Computed values

| Formula | System | Method | Remark | As–Cl distance (center to ligand) [Å] | As–N distance [Å] | Cl–As–Cl angle [degrees] | Cl–As–N interatomic angle [degrees] |
|---|---|---|---|---|---|---|---|
| gaseous AsCl2(NiPr2)⁺ | doublet, cation of: dichloro(diisopropylamino)arsine | ωB97X-D3(BJ) | the ion is at best metastable | 2.132 | 1.958 | 101 | 94 |